With DFT (PBEsol), we obtain for Zn4SnSiO8 (space group #216) (remark: without LO-TO splitting) a highest-frequency Γ mode without LO–TO splitting of 749 1/cm.

Calculations on WNbSi4 (space group #129) with PET-OMat-S (machine-learned potential) (remark: without LO-TO splitting) yield a highest-frequency Γ mode without LO–TO splitting of 413 1/cm.

With HSE06 hybrid DFT, we obtain for Ba2CuO2F2 (space group I4/mmm) (+3.6% shear strain between [110] and [001]) (remark: without LO-TO splitting) a highest-frequency Γ mode without LO–TO splitting of 519 1/cm.

With r2SCAN meta-GGA, we obtain for HfZrCu2 (space group P4mm) (remark: without LO-TO splitting) a highest-frequency Γ mode without LO–TO splitting of 206 1/cm.

Calculations on Sr2Ca2Bi2S (space group #139) with DFT (PBEsol) (remark: without LO-TO splitting) yield a highest-frequency Γ mode without LO–TO splitting of 395 1/cm.

Calculations on LiVF6 (space group #12) with r2SCAN+D3(BJ) (remark: without LO-TO splitting) yield a highest-frequency Γ mode without LO–TO splitting of 692 1/cm.

With r2SCAN meta-GGA, we obtain for In2SbBi (space group #122) (remark: without LO-TO splitting) a highest-frequency Γ mode without LO–TO splitting of 170 1/cm.

With DFT (PBEsol), we obtain for InAl3Sb4 (space group #25) (+0.8% [100] uniaxial strain) (remark: without LO-TO splitting) a highest-frequency Γ mode without LO–TO splitting of 322 1/cm.

Calculations on CsPbSb (space group P63mc) with PET-MAD-S 1.6+D3(BJ) (machine-learned potential) (remark: without LO-TO splitting) yield a highest-frequency Γ mode without LO–TO splitting of 142 1/cm.

With PET-OMAD-S (machine-learned potential), we obtain for Sr2CuGa3 (space group #25) (remark: without LO-TO splitting) a highest-frequency Γ mode without LO–TO splitting of 216 1/cm.

Calculations on TaIrAu (space group #44) with DFT (PBEsol) (remark: without LO-TO splitting) yield a highest-frequency Γ mode without LO–TO splitting of 176 1/cm.

With r2SCAN meta-GGA, we obtain for Ti2FeSn3 (space group Cmmm) (remark: not the ground state; doubtful; without LO-TO splitting) a highest-frequency Γ mode without LO–TO splitting of 286 1/cm.